Computed values

According to SCAN+rVV10, a neutral palladium antisite on the cadmium site in Pd₅CdP (P4/mmm, #123) (28-atom cell, from the pure elements) (remark: doubtful: it includes the strain energy of another functional's geometry) has a defect formation enthalpy ΔH_f of 1.40 eV.
According to GGA-PBEsol, a substitutional iridium impurity at the germanium site in thortveitite-type Sc₂Ge₂O₇ (1 in 6) (remark: doubtful) has a substitutional energy of 5.41 eV.
At the GGA-PBEsol level, ScPtNiSn (F-43m) shows a density of electronic states g(E) within roughly 0.4 eV on either side of the Fermi level of 0.595 states/eV per atom.
According to HSE06 hybrid DFT, the (001) surface of Tl2ReCl2Br4 (C2/m) (5.9 Å film) (remark: not the ground state) has an E_surf of 0.03 J/m².
At the r2SCAN+rVV10 level, a neutral cobalt vacancy (site 1 of 2) in Mn₄RhCo₃ (I4/mmm, #139) (32-atom cell) shows a density of electronic states g(E) within roughly 0.4 eV on either side of the Fermi level of 0.728 states/eV per atom, a spin polarisation of the electronic states near the Fermi level of 56.57 %, a net spin magnetization integrated over the cell of 66.35 μ_B and a maximum spin magnetic moment on a single atom of 3.447 μ_B.
At the rev-vdW-DF2 level, a sheet of HfTaS₂Se₂ (Cm, #8) (1 layer) shows a density of electronic states g(E) within roughly 0.2 eV on either side of the Fermi level of 0.406 states/eV per atom.
At the GGA-PBEsol level, a substitutional selenium impurity at the phosphorus site in UPTe (I4/mmm, #139) (1 in 10) shows a substitutional energy of -0.05 eV.
At the HISS level, La₄GaSb (C2/c, #15) shows a theoretical band-gap energy of 0.00 eV.
At the HSE06 hybrid DFT level, Sc3MnN (R-3c) shows a density of electronic states g(E) within roughly 0.4 eV on either side of the Fermi level of 0.431 states/eV per atom, a spin polarisation of the electronic states near the Fermi level of -42.47 % and a maximum spin magnetic moment on a single atom of 4.351 μ_B.
At the WC level, a substitutional chlorine impurity at the selenium site in Cd₂SnS₂Se (P3m1, #156) (1 in 4) (remark: doubtful: it includes the strain energy of another functional's geometry) shows a substitutional energy of -0.25 eV.
According to r2SCAN meta-GGA, the (100) KCeSe₄ surface (P4/nbm, #125) (12.5 Å film) has an EA of 3.66 eV.
According to r2SCAN+SOC, the (100) Ba₂HgPSb surface (P2₁/m, #11) (7.6 Å film) has a VBM depth below vacuum of 3.00 eV.
According to PET-OMat-S (machine-learned potential), HfSiSe₄ (I4₁/a, #88) has a bulk elastic modulus of 78 GPa.
At the HSE06 hybrid DFT level, a neutral silver antisite on the lanthanum site in MgLaAgSi₂ (I4̄m2, #119) (25-atom cell) shows a density of electronic states g(E) within roughly 0.4 eV on either side of the Fermi level of 0.248 states/eV per atom.
At the r2SCAN meta-GGA level, Pb₂Cd₂SnSe₅ (C2/m, #12) shows an a-axis length of 7.301 Å, a b lattice parameter of 4.215 Å and a c lattice constant of 17.30 Å.
At the optB86b-vdW level, the (110) InNiSb surface (F4̄3m, #216) (10.9 Å film) (remark: doubtful: it includes the strain energy of another functional's geometry) shows an E_surf of 0.78 J/m².